[r²SCAN with semicore states] Ga2O3 in the amorphous phase, O atom (bonded to 3 Ga at 1.85 to 1.89 Å) (the higher in coupling of 2 such), pristine structure from quench run 7 (remark: such values missed their lab check; a learned potential made the glass): C_Q (e²qQ/h) of ¹⁷O = 5.72 MHz
[HSE06 on r²SCAN geometries] non-crystalline Ga-Zn oxide of metal composition Ga:Zn = 1:2, O atom (bonded to 2 Ga and 1 Zn; 3.05 Å from the defect) at an O vacancy holding one H (charge +1; as H on metal; the missing O was bonded to 1 Ga and 2 Zn; nearest metals Ga at 1.7 Å, Zn at 1.9 Å, Zn at 3.3 Å, Zn at 3.3 Å and Ga at 3.3 Å) (remark: such values missed their lab check; a learned potential made the glass): C_Q (e²qQ/h) of ¹⁷O = 5.68 MHz
[r²SCAN] non-crystalline In-Ga oxide of metal composition In:Ga = 1:5, O atom (bonded to 2 In and 1 Ga; 3.66 Å from the defect) at interstitial H (charge -1; as a hydroxyl; nearest metals Ga at 2.3 Å, Ga at 2.6 Å, In at 2.7 Å, Ga at 2.8 Å and Ga at 3.1 Å) (remark: such values missed their lab check; a learned potential made the glass; metals trap two of the electrons, and in HSE06 such forms are almost never as stable as charge +1): C_Q (e²qQ/h) of ¹⁷O = 4.22 MHz, asymmetry parameter η of the electric field gradient tensor = 0.43
[r²SCAN with semicore states] amorphous multicomponent oxide with In, Ga and Zn cations in a mole ratio of 1:4:1, O atom (bonded to 2 Ga and 1 Zn at 1.88 to 1.90 Å), pristine structure from quench run 5 (remark: such values missed their lab check; a learned potential made the glass): C_Q (e²qQ/h) of ¹⁷O = 3.76 MHz
[LAK on r²SCAN geometries] amorphous In-Ga oxide (In:Ga = 1:2), O atom (bonded to 1 In and 3 Ga at 1.86 to 2.27 Å), defect-free, quenched sample 4 (remark: such values missed their lab check; a learned potential made the glass): C_Q (e²qQ/h) of ¹⁷O = 3.00 MHz
[HSE06 on r²SCAN geometries] amorphous multicomponent oxide with In, Ga and Zn cations in a mole ratio of 3:2:1, O atom (bonded to 2 In and 1 Ga; to 2 In and 2 Ga without the defect; 2.76 Å from the defect) at an O vacancy (charge 0; the missing O was bonded to 1 In, 1 Ga and 1 Zn; nearest metals Zn at 1.6 Å, Ga at 1.6 Å, In at 2.2 Å, Ga at 3.2 Å and Ga at 3.7 Å) (remark: such values missed their lab check; a learned potential made the glass): C_Q (e²qQ/h) of ¹⁷O = -3.50 MHz
[r²SCAN] amorphous In-Zn oxide (In:Zn = 1:5), O atom (bonded to 3 Zn; to 4 Zn without the defect; 2.52 Å from the defect) at an O vacancy (charge +2; the missing O was bonded to 1 In and 2 Zn; nearest metals In at 2.1 Å, Zn at 2.3 Å, Zn at 2.4 Å, Zn at 3.1 Å and Zn at 3.1 Å) (remark: such values missed their lab check; a learned potential made the glass): C_Q (e²qQ/h) of ¹⁷O = 2.64 MHz, asymmetry parameter η of the electric field gradient tensor = 0.42
[r²SCAN with semicore states] amorphous In-Ga oxide (In:Ga = 3:1), O atom (bonded to 4 In at 2.13 to 2.31 Å), defect-free, quenched sample 7 (remark: such values missed their lab check; a learned potential made the glass; the sign means little, as η is near 1): C_Q (e²qQ/h) of ¹⁷O = -1.89 MHz
[r²SCAN] amorphous In-Ga oxide (In:Ga = 2:1), O atom (bonded to 4 In; to 4 In and 1 Ga without the defect; 2.89 Å from the defect) at an O vacancy (charge 0; the missing O was bonded to 1 In and 2 Ga; nearest metals Ga at 1.7 Å, Ga at 2.0 Å, In at 2.4 Å, In at 2.9 Å and Ga at 3.7 Å) (remark: such values missed their lab check; a learned potential made the glass; it may ionize in a larger cell): C_Q (e²qQ/h) of ¹⁷O = -2.03 MHz, asymmetry parameter η of the electric field gradient tensor = 0.84
[HSE06 on r²SCAN geometries] non-crystalline Ga-Zn oxide of metal composition Ga:Zn = 1:5, O atom (bonded to 1 Ga and 3 Zn; 2.68 Å from the defect) at interstitial H (charge -1; as H on metal; nearest metals Zn at 1.7 Å, Ga at 1.8 Å, Zn at 2.2 Å, Zn at 3.0 Å and Zn at 3.1 Å) (remark: such values missed their lab check; a learned potential made the glass; usually not the lowest form at this charge): C_Q (e²qQ/h) of ¹⁷O = 2.76 MHz
[LAK on r²SCAN geometries] amorphous Ga-Zn oxide (Ga:Zn = 2:1), O atom (bonded to 2 Ga and 1 Zn at 1.81 to 2.02 Å), defect-free, quenched sample 3 (remark: such values missed their lab check; a learned potential made the glass): C_Q (e²qQ/h) of ¹⁷O = 4.71 MHz
[HSE06 on r²SCAN geometries] amorphous multicomponent oxide with In, Ga and Zn cations in a mole ratio of 1:1:2, O atom (bonded to 2 In and 1 Ga; 3.13 Å from the defect) at an O vacancy with one H 2.4 Å away (charge -1; as H on metal; the missing O was bonded to 1 In, 1 Ga and 2 Zn; the metals nearest to the vacant site are Zn at 1.5 Å, Zn at 1.6 Å, In at 2.0 Å, Ga at 3.0 Å and Ga at 3.6 Å) (remark: such values missed their lab check; a learned potential made the glass; it may ionize in a larger cell; metals trap two of the electrons, and in HSE06 such forms are almost never as stable as charge +1; includes a lasting rearrangement of the glass): C_Q (e²qQ/h) of ¹⁷O = 5.05 MHz
[r²SCAN] non-crystalline In-Zn oxide of metal composition In:Zn = 2:1, O atom (bonded to 2 In and 2 Zn; to 3 In and 1 Zn without the defect; 3.22 Å from the defect) at interstitial H (charge -1; as a hydroxyl; nearest metals Zn at 2.5 Å, In at 2.6 Å, In at 2.6 Å, Zn at 2.7 Å and In at 2.9 Å) (remark: such values missed their lab check; a learned potential made the glass; it may ionize in a larger cell; metals trap two of the electrons, and in HSE06 such forms are almost never as stable as charge +1; includes a lasting rearrangement of the glass): C_Q (e²qQ/h) of ¹⁷O = 2.52 MHz, asymmetry parameter η of the electric field gradient tensor = 0.87
[r²SCAN] non-crystalline Ga-Zn oxide of metal composition Ga:Zn = 5:1, O atom (bonded to 2 Ga and 2 Zn; 2.82 Å from the defect) at interstitial H (charge -1; as a hydroxyl; nearest metals Ga at 2.4 Å, Zn at 2.5 Å, Zn at 2.5 Å, Ga at 2.6 Å and Ga at 2.7 Å) (remark: such values missed their lab check; a learned potential made the glass; metals trap two of the electrons; includes a lasting rearrangement of the glass; the sign means little, as η is near 1): C_Q (e²qQ/h) of ¹⁷O = 3.02 MHz, asymmetry parameter η of the electric field gradient tensor = 0.99
[r²SCAN] non-crystalline In-Zn oxide of metal composition In:Zn = 1:3, O atom (neighbours Zn at 1.91 Å (which has 4 O), Zn at 1.93 Å (4 O), Zn at 1.93 Å (4 O), Zn at 2.46 Å (5 O); 3.02 Å from the defect) at interstitial H (charge -1; as H on metal; nearest metals Zn at 1.6 Å, Zn at 1.7 Å, Zn at 2.8 Å, Zn at 3.1 Å and Zn at 3.2 Å) (remark: such values missed their lab check; a learned potential made the glass; usually not the lowest form at this charge; includes a lasting rearrangement of the glass): C_Q (e²qQ/h) of ¹⁷O = 1.98 MHz, asymmetry parameter η of the electric field gradient tensor = 0.82
[r²SCAN with semicore states] amorphous In2O3, O atom (bonded to 3 In at 2.04 to 2.17 Å) (the lower in coupling of 2 such), defect-free, quenched sample 7 (remark: such values missed their lab check; a learned potential made the glass): C_Q (e²qQ/h) of ¹⁷O = 4.87 MHz
[LAK on r²SCAN geometries] amorphous InGaZnO4 cooled from the melt at 3 K/ps, O atom (bonded to 2 In and 1 Ga at 1.81 to 2.17 Å), pristine structure from quench run 6 (remark: such values missed their lab check; a learned potential made the glass): C_Q (e²qQ/h) of ¹⁷O = 3.77 MHz
[LAK on r²SCAN geometries] amorphous multicomponent oxide with In, Ga and Zn cations in a mole ratio of 2:1:1, O atom (bonded to 1 In and 2 Ga; 3.46 Å from the defect) at an O vacancy with one H 2.3 Å away (charge -1; as H on metal; the missing O was bonded to 1 In, 1 Ga and 1 Zn; the metals nearest to the vacant site are Ga at 1.6 Å, In at 1.8 Å, Zn at 2.6 Å, Zn at 2.9 Å and Ga at 3.4 Å) (remark: such values missed their lab check; a learned potential made the glass; metals trap two of the electrons, and in HSE06 such forms are almost never as stable as charge +1): C_Q (e²qQ/h) of ¹⁷O = 4.79 MHz
[LAK on r²SCAN geometries] amorphous multicomponent oxide with In, Ga and Zn cations in a mole ratio of 1:3:6, O atom (bonded to 2 Ga and 2 Zn; 3.20 Å from the defect) at an O vacancy holding two H (charge 0; as two H on metals; the missing O was bonded to 4 Zn; nearest metals Zn at 1.8 Å, Zn at 2.1 Å, Zn at 2.4 Å, Zn at 2.8 Å and Ga at 3.4 Å) (remark: such values missed their lab check; a learned potential made the glass): C_Q (e²qQ/h) of ¹⁷O = 3.17 MHz
[HSE06 on r²SCAN geometries] amorphous multicomponent oxide with In, Ga and Zn cations in a mole ratio of 3:1:1, O atom (neighbours In at 2.04 Å (which has 5 O), In at 2.08 Å (6 O), In at 2.10 Å (4 O); 2.67 Å from the defect) at an O vacancy holding one H (charge -1; as H on metal; the missing O was bonded to 2 In and 2 Zn; nearest metals Zn at 1.7 Å, In at 1.9 Å, Zn at 2.2 Å, In at 2.4 Å and Zn at 3.3 Å) (remark: such values missed their lab check; a learned potential made the glass; it may ionize in a larger cell; metals trap two of the electrons, and in HSE06 such forms are almost never as stable as charge +1): C_Q (e²qQ/h) of ¹⁷O = 4.95 MHz, asymmetry parameter η of the electric field gradient tensor = 0.48
[r²SCAN with semicore states] non-crystalline Ga-Zn oxide of metal composition Ga:Zn = 1:1, O atom (bonded to 1 Ga and 2 Zn at 1.83 to 1.99 Å) (the lower in coupling of 2 such), pristine structure from quench run 7 (remark: such values missed their lab check; a learned potential made the glass): C_Q (e²qQ/h) of ¹⁷O = -3.43 MHz
[r²SCAN] amorphous multicomponent oxide with In, Ga and Zn cations in a mole ratio of 1:2:1, O atom (bonded to 2 In and 1 Zn; 3.02 Å from the defect) at an O vacancy holding one H (charge +1; as H on metal; the missing O was bonded to 1 In and 2 Ga; nearest metals Ga at 1.9 Å, In at 2.1 Å, Ga at 2.4 Å, Zn at 2.8 Å and In at 3.6 Å) (remark: such values missed their lab check; a learned potential made the glass): C_Q (e²qQ/h) of ¹⁷O = 6.01 MHz, asymmetry parameter η of the electric field gradient tensor = 0.69
[LAK on r²SCAN geometries] non-crystalline In-Zn oxide of metal composition In:Zn = 5:1, O atom (bonded to 3 In and 1 Zn at 2.05 to 2.23 Å) (the lower in coupling of 2 such), pristine structure from quench run 7 (remark: such values missed their lab check; a learned potential made the glass): C_Q (e²qQ/h) of ¹⁷O = -2.10 MHz
[r²SCAN with semicore states] amorphous multicomponent oxide with In, Ga and Zn cations in a mole ratio of 10:1:1, O atom (bonded to 4 In at 2.13 to 2.28 Å) (the higher in coupling of 2 such), pristine structure from quench run 6 (remark: such values missed their lab check; a learned potential made the glass): C_Q (e²qQ/h) of ¹⁷O = 1.41 MHz